According to r²SCAN, an O atom (bonded to 3 In; to 3 In and 1 Zn without the defect; 1.99 Å from the defect) at interstitial H (charge -1; as a hydroxyl; nearest metals Zn at 2.5 Å, Ga at 2.5 Å, In at 2.6 Å, In at 2.7 Å and Zn at 3.0 Å) in low-density amorphous InGaZnO4 (5.24 g/cm³) (remark: not checked against measurements; a learned potential made the glass; metals trap two of the electrons, and in HSE06 such forms are almost never as stable as charge +1; includes a lasting rearrangement of the glass; without the cell's charged background, about 0.2 eV higher per unit of positive charge; with the core hole its sign may differ) has an O 1s XPS binding energy shift (initial-state approximation) referenced to the mean of all O sites in the defect-free film of -0.41 eV and an O 1s binding energy shift without final-state effects, relative to the same atom in the absence of the defect of -0.22 eV.